First-principles data

- Ag₅Al₄(110) [I4/mmm, tetragonal], thickness t = 12.3 Å: HSE (remark: doubtful: it includes the strain energy of another functional's geometry) γ_surf 0.90 J/m2
- RbYIn2Cl6 [R3], neutral In vacancy (site 1 of 2), 30-atom cell, from the pure elements: MACE-MPA-0 (machine-learned potential) energy of formation 0.58 eV
- TaMo(110) [P4mm, tetragonal], thickness t = 6.8 Å: PET-MAD-S 1.6 (machine-learned potential) γ_surf 2.93 J/m2
- Ni₂GeSi(010) [Pmc2₁, orthorhombic], thickness t = 5.6 Å: LDA calculated band gap 0.00 eV
- CaRh₂GaSi(100) [P4/nmm, tetragonal], thickness t = 6.2 Å: r²SCAN γ_surf 1.42 J/m2
- LaNi₂Zn₅(010) [Immm, orthorhombic], thickness t = 3.6 Å: HSE electronic DOS in a window of about ±0.2 eV centered on the Fermi energy 0.246 states/eV per atom
- BaSi2 [P4332], Eu substituting for Ba, 1 in 8: GGA-PBEsol calculated E_gap (HOMO-LUMO) 0.000 eV
- Zr₂CoGa₃ [P6₃/mmc, hexagonal]: r²SCAN electronic DOS in a window of about ±0.4 eV centered on the Fermi energy 0.878 states/eV per atom
- Zr₄MoIr₃ [I4/mmm, tetragonal]: HSE electronic DOS in a window of about ±0.4 eV centered on the Fermi energy 0.324 states/eV per atom
- Li₂BaMg₂Si₂ [R3̄m, rhombohedral], Ga-for-Li substitution, substituted fraction x = 1/14: HSE electronic DOS in a window of about ±0.4 eV centered on the Fermi energy 0.083 states/eV per atom
- Cu₄SnSiS₆ [Cm, monoclinic]: HSE formation energy per atom -0.50 eV atom⁻¹
- Ag₅Cu [P3̄m1, trigonal]: EAM (force field) V/N 16.4 Å^3/atom
- PdIn₂ [Fm3̄m, cubic]: r²SCAN formation energy per atom -0.48 eV atom⁻¹
- AgCu₃ [P4/nmm, tetragonal]: LDA electronic DOS in a window of about ±0.2 eV centered on the Fermi energy 0.287 states/eV per atom
- Hf₅SnSb₂(101) [I4/mcm, tetragonal], thickness t = 12.5 Å: HSE (remark: doubtful: it includes the strain energy of another functional's geometry) γ_surf 1.31 J/m2
- Sc₂Te₃(010) [P2₁/m, monoclinic], thickness t = 6.1 Å: GGA-PBEsol electron affinity 4.44 eV
- delafossite PtCoO₂, Li-for-Co substitution, substituted fraction x = 1/7: GGA-PBEsol ΔE_sub -1.35 eV
- CeOs2Si2 [I4/mmm]: BEEF-vdW calculated band gap 0.00 eV
- HfSe₃ [P2₁/m, monoclinic], 2D form, layer number N = 1: rVV10 electron affinity 5.09 eV
- MnRh₂Ga [Fm3̄m, cubic]: r²SCAN unit-cell parameter a 6.021 angstrom, mass per unit volume 10.05 g cm⁻³, mean distance to the closest neighbouring atom 2.607 angstrom, minimum distance between any two atoms 2.607 angstrom
- La2RuNi3Si4 [P-4m2], Cu substituting for Ni (4-fold site), 16.7% Cu: r²SCAN unit-cell parameter a 4.082 angstrom, unit-cell edge length c 9.888 angstrom, mean dopant–neighbour distance over the 4 closest atoms 2.449 angstrom, volume change per atom 0.561 %
- Cu₂HfS₂Se(001) [C2/m, monoclinic], thickness t = 6.6 Å: r²SCAN calculated band gap 0.77 eV
- Sr₅Ga₂(001) [C2/c, monoclinic], thickness t = 12.1 Å: LDA (remark: doubtful: it includes the strain energy of another functional's geometry) γ_surf 0.76 J/m2
- BaPd₆Sb₄ [P6̄m2, hexagonal], As-for-Sb substitution (9-fold site), substituted fraction x = 1/12: r²SCAN+SOC electronic DOS in a window of about ±0.4 eV centered on the Fermi energy 0.469 states/eV per atom